First-principles data

crystal & space group & case & theory & remark & net reaction energy per atom removed [eV] \\
\hline
ZrO$_2$(-111) (monoclinic, fluorinated surface, 18.0 F/nm²) & - & reaction Zr* + 4 F* + NH3(g) → Zr vacancy + ZrF3(NH2)(g) + HF(g) at a top Zr atom (originally bonded to 6 F; already out on the surface, 6.4 Å from its lattice site), restructured surface, 1.33 nm² supercell & rev-vdW-DF2//r2SCAN+rVV10 & r2SCAN+rVV10 missed its lab check on which materials etch; the surface has many rebuilt forms, and lower ones may exist; the surface is metastable, as it has a lower form & 3.23 \\
GaF$_3$(01-12) (6-fold coordinated site) & - & reaction Ga* + 3 F* + C2H6(g) → Ga vacancy + GaF2(C2H5)(g) + HF(g) at a top Ga atom (originally bonded to 6 F), 2.01 nm² surface cell & ωB97M-V//r2SCAN+rVV10 & r2SCAN+rVV10 missed its lab check on which materials etch & 4.92 \\
InF$_3$ (01-12) & - & reaction In* + 3 F* + 3 Htfac(g) → In vacancy + In(tfac)3(g) + 3 HF(g) (tfac = trifluoroacetylacetonate) at a top In atom (originally bonded to 6 F), 1.17 nm² surface cell & ωB97M-V//r2SCAN+rVV10 & r2SCAN+rVV10 missed its lab check on which materials etch & 2.93 \\
MnCl$_2$ (10-14) & - & reaction Mn* + 2 Cl* + 2 Hacnac(g) → Mn vacancy + Mn(acnac)2(g) + 2 HCl(g) (acnac = 4-iminopent-2-en-2-olate) at a top Mn atom (originally bonded to 5 Cl), 1.58 nm² surface cell & r2SCAN+rVV10 & this method missed its lab check on which materials etch; a structure isn't fully relaxed; another spin state is close in energy & 3.01 \\
ZnF$_2$ bulk & P42/mnm & etch reaction ZnF2(s) + CF3COOH(g) → ZnF(CF3COO)(g) + HF(g) & RPBE//r2SCAN+rVV10 & only r2SCAN+rVV10 has a lab check's verdict & 1.29 \\
Ni(111) with an adatom & - & reaction Ni* + PF3(g) → Ni(PF3)(g) at the added Ni atom (originally bonded to 3 Ni), 1.30 nm² cell & RPBE//r2SCAN+rVV10 & not checked against measurements & 1.36 \\
fluorinated α-Al$_2$O$_3$(0001) with 10.2×10¹⁴ F/cm² & - & reaction Al* + 3 F* + 3 NH3(g) → Al vacancy + Al(NH2)3(g) + 3 HF(g) at a top Al atom (originally bonded to 3 F and 3 O), restructured surface, 1.37 nm² supercell & HSE06-D3(BJ)//r2SCAN+rVV10 & r2SCAN+rVV10 missed its lab check on which materials etch; the surface has many rebuilt forms, and lower ones may exist & 7.42 \\
CuCl(110) & - & reaction Cu* + Cl* + 2 PEt3(g) → Cu vacancy + CuCl(PEt3)2(g) at a top Cu atom (originally bonded to 3 Cl), 1.60 nm² cell & ωB97M-V//r2SCAN+rVV10 & not checked against measurements; the whole slab distorted, so it may not be the real surface & -0.43 \\
LiF bulk & Fm-3m & etch reaction LiF(s) + DME(g) → LiF(DME)(g) (DME = 1,2-dimethoxyethane) & HSE06-D3(BJ)//r2SCAN+rVV10 & only r2SCAN+rVV10 has a lab check's verdict & 1.93 \\
MgCl$_2$ bulk & R-3m & etch reaction MgCl2(s) + 2 CH3COOH(g) → Mg(CH3COO)2(g) + 2 HCl(g) & ωB97M-V//r2SCAN+rVV10 & only r2SCAN+rVV10 has a lab check's verdict & 2.23 \\
CaF$_2$ (111) & - & reaction Ca* + 2 F* + 2 SiI4(g) → Ca vacancy + CaI2(g) + 2 SiFI3(g) at a top Ca atom (originally bonded to 7 F), 1.52 nm² surface cell & r2SCAN+rVV10 & this method missed its lab check on which materials etch & 4.81 \\
HfOF$_2$ in amorphous form & - & reaction Hf* + 4 F* + Sn(acac)2(g) → Hf vacancy + HfF3(acac)(g) + SnF(acac)(g) at a top Hf atom (originally bonded to 6 F), 1.39 nm² surface cell & rev-vdW-DF2//r2SCAN+rVV10 & r2SCAN+rVV10 missed its lab check on which materials etch; one site of one small amorphous model & 1.82 \\
alpha-AlF$_3$ (01-12), 6-fold coordinated site & - & reaction Al* + 3 F* + Hacac(g) → Al vacancy + AlF2(acac)(g) + HF(g) at a top Al atom (originally bonded to 6 F), 1.92 nm² surface cell & ωB97M-V//r2SCAN+rVV10 & r2SCAN+rVV10 missed its lab check on which materials etch & 4.31 \\